DFT results

- O* on Ni/Si-terminated NiSi(010), axes b < a < c, 1.7 O atoms/nm², most stable site: BEEF-vdW on rescaled rev-vdW-DF2 geometries (remark: the same calculation in rev-vdW-DF2 missed its lab check on pure metals) O adsorption energy E_ads referenced to gas-phase H2O minus H2 (negative values are exothermic) -1.10 eV
- atomic P on the Si-terminated hexagonal MoSi2(10-11) surface, 1.4 P/nm², most stable site: RPBE on rescaled rev-vdW-DF2 geometries (remark: the same calculation in rev-vdW-DF2 missed its lab check on pure metals) phosphorus adsorption energy ΔE_ads referenced to PH3(g) − 3/2 H2(g) (negative values are exothermic) -0.97 eV
- one H2O molecule on free-standing graphene with a 16-atom hole (four rings, fused as in pyrene) whose 10 rim atoms each carry one F: RPBE-D3(0) on r²SCAN+rVV10 geometries (remark: r2SCAN+rVV10 missed its lab check on the few such cases measured) adsorption energy E_ads in the physisorbed state (negative when bound) -0.178 eV